First-principles data

Task: estimate the r²SCAN+U result for K2 Mn1 Na1 O4 (space group P21/m).
Answer: compression modulus 38 GPa

Task: estimate the LDA result for PdSbSe (space group P213).
Answer: ΔHf -0.46 eV/atom

Q: What does G0W0 with spin-orbit coupling give for Mg6 S1 Se5 (space group C2/m)?
A: The theoretical VBM–CBM gap is 3.53 eV.

Q: What does r²SCAN give for Mn3 Rh13 (space group Im-3m)?
A: The maximum on-site magnetic moment is 3.79 μB, the magnetic polarization J is 0.00 T, the modulus of the electron spin polarization P(EF) is 0.00 % and the ferromagnetic stabilization energy relative to the lowest competing magnetic order is -80 meV per magnetic atom.

Q: What does HSE06 give for Mg4GeN4 (space group P-1)?
A: The theoretical direct gap Eg^dir is 2.68 eV.

Q: What does r²SCAN+U give for CaLa2CoO6 (space group R-3)?
A: The shear modulus of elasticity is 52 GPa and the modulus of elasticity is 138 GPa.

Q: What does r²SCAN+rVV10 give for Hg1 Pm4 S2 (space group P63/mmc)?
A: The volume per atom is 27.3 Å³/atom.

Q: What does G0W0 from r²SCAN (with r²SCAN's spin-orbit coupling added) give for AgMg2AlTe4 (space group I-42m)?
A: The minimum vertical band gap from one-shot GW with spin-orbit coupling is 2.99 eV and the theoretical minimum direct gap minus fundamental gap from G0W0 with spin-orbit coupling is 0.00 eV.

Q: What does r²SCAN give for Al4 Ba1 O7 (space group C2/c) (temperature: 300)?
A: The direction-averaged phonon thermal conductivity of the isotopically pure crystal at 300 K from the Boltzmann transport equation with r2SCAN is 6.99 W m⁻¹ K⁻¹, the Γ_4ph/Γ_total of heat-carrying phonons at 300 K (r2SCAN, BTE) is 6.2 % and the phonon MFP at 50% of cumulative κL at 300 K from the Boltzmann transport equation with r2SCAN is 44.8 nm.

Q: What does r²SCAN+rVV10 give for the (021) La3 Li1 O12 Ti4 surface (space group Cm)?
A: The surface energy σ is 1.53 J/m2.

Task: estimate the r²SCAN result for the (10-10) surface of Sr9Sn3N2 (space group P-3m1).
Answer: surface energy σ 0.61 J/m2

Q: What does r²SCAN give for Sb1 Sc6 Se3 (space group P21/m)?
A: The volume per atom is 22.4 Å³/atom.

Q: What does phonons at Γ and the response to a field (r²SCAN) give for As2 Ga2 Sr1 (space group P2/m) (temperature: 300, bands: hse06, carriers: electrons, doping: 18)?
A: The static dielectric constant used in AMSET is 17.4 and the effective energy of the polar optical phonons is 24 meV.

Q: What does r²SCAN give for Ge6 Ho4 Ir7 (space group Im-3m)?
A: The ΔHf is -0.97 eV/atom.

Task: estimate the r²SCAN result for Co1 Mn7 (space group Im-3m).
Answer: ΔHf -0.02 eV/atom

Q: What does r²SCAN+rVV10 give for the (100) surface of PbLa2S4 (space group I-42d) (remark: may be polar)?
A: The surface energy σ is 0.92 J/m2.